Q: What does RPBE give for Cr diffusion within the Σ5 symmetric tilt grain boundary with (310) boundary plane and [001] tilt axis in fcc Au (remark: the same calculation in r2SCAN missed its lab check; may depend on the cell's width; metastable, as the host can rebuild around the defect)?
A: The segregation energy, E_seg, with respect to the most stable bulk site in Au (negative for attraction) is -0.01 eV.